DFT results

crystal  functional  remark  Gibbs adsorption energy within the harmonic approximation at 200 °C and 10 Pa [eV]  Gibbs adsorption energy within the harmonic approximation at 300 °C and 10 Pa [eV]  Gibbs adsorption energy within the harmonic approximation at 400 °C and 10 Pa [eV]
Al(CH3)Cl2 on the (111) surface of molybdenum  rev-vdW-DF2  this method missed its lab check on binding energies  -2.17  -1.89  -1.62